Task: estimate the r²SCAN result for an In atom (with a share of the trapped electrons; neighbours O at 2.09, 2.18, 2.23 and 2.28 Å; nearest metal Zn at 2.81 Å; 1.86 Å from the defect) at an O vacancy (charge 0; the missing O was bonded to 2 In and 1 Zn; nearest metals Zn at 1.6 Å, In at 1.9 Å, In at 1.9 Å, Ga at 3.3 Å and Zn at 3.6 Å) in a-InGaZnO4 cooled at a rate of 3 × 10¹² K/s (remark: not checked against measurements; a learned potential made the glass; with the core hole its sign may differ).
Answer: initial-state In 1s core-level binding energy shift relative to the In average in the defect-free film 0.49 eV and In 1s binding energy shift without final-state effects, relative to the same atom in the absence of the defect 0.50 eV